With DFT-r2SCAN, we obtain for Nb substituting for Ta (site 4 of 5) in Ta7Mo (space group Pmmm) (1 in 28) a D(E) averaged from about 0.4 eV below to about 0.4 eV above E$_{F}$ of 1.110 states/eV per atom.
Calculations on orthorhombic Zn$_{2}$MoZr$_{3}$ (space group #65) with DFT-HSE06 yield a D(E) averaged from about 0.4 eV below to about 0.4 eV above E$_{F}$ of 0.641 states/eV per atom, a G$_{Hill}$ of 45.43 GPa, a Hill Young's modulus E$_{H}$ of 120.8 GPa, a highest zone-center phonon frequency of the computed cell of 215.4 cm-1, a Poisson's ratio from the Hill-averaged bulk and shear moduli of 0.330 and a longitudinal wave velocity of the polycrystalline aggregate of 4.900 km s⁻¹.
With HISS, we obtain for the (110) surface of LaScAgGa (space group F-43m) (7.6 Å film) a calculated E$_{g}$ of 0.00 eV.
Calculations on Ga6N3P2As (space group Pm) with DFT (LDA) yield a D(E) averaged from about 0.4 eV below to about 0.4 eV above E$_{F}$ of 0.038 states/eV per atom.